Calculated properties

Co2NiO6Sn (R3)
functional: r²SCAN+U+rVV10
formation energy: -1.36 eV per atom

CaCdVO3Te (P1)
functional: r2SCAN
formation energy: -2.15 eV per atom

Ca3IrO5 (Pmma)
functional: r²SCAN+rVV10
formation energy: -2.50 eV per atom

LiSm2Te5Y (C2/c)
functional: r2SCAN
formation energy: -1.63 eV per atom

Cu3O6V (P-1)
functional: HSE06
formation energy: -1.19 eV per atom

NiWSiO6 (P21)
functional: r²SCAN+U
formation energy: -2.29 eV per atom

Cr3Gd2S12 (P-1)
functional: r2SCAN
formation energy: -1.02 eV per atom

ClI2Sb (Pnma)
functional: r²SCAN+rVV10
formation energy: -0.57 eV per atom

cesium ruthenate (Pnma)
functional: r2SCAN
formation energy: -1.50 eV per atom

HfN4Zn4 (C2/c)
functional: r²SCAN+rVV10
formation energy: -0.56 eV per atom

ScAl3O6 (P-3m1)
functional: r2SCAN
formation energy: -3.13 eV per atom

AgGaO2Sn (P-1)
functional: r²SCAN+rVV10
formation energy: -1.30 eV per atom